Simulation summary

r2SCAN gives rhombohedral Hf2MnV3 in R-3m, rhombohedral an average Bader volume of Hf of 16.2 Å3, an average Bader volume of V of 15.5 Å3 and an average Bader volume of Mn of 18.4 Å3.
r²SCAN+U gives orthorhombic CaCr2O8Y in F222, orthorhombic a second-order elastic constant C44 of 77.2 GPa, a second-order elastic constant C55 of 42.9 GPa and a second-order elastic constant C66 of 44.2 GPa.
r2SCAN gives rhombohedral Ga2Se6Zn3 in R3, rhombohedral a m_e* of 0.19 m_e.
r2SCAN predicts that wurtzite-stannite Cu2MnS4Si has a bulk modulus K of 81 GPa.